{"formula": "RhCuZn2", "sg": "I4/mmm, no. 139", "xc": "r2SCAN", "⟨q_Bader⟩(Rh) [e]": -0.68, "⟨q_Bader⟩(Cu) [e]": 0.01, "⟨q_Bader⟩(Zn) [e]": 0.33}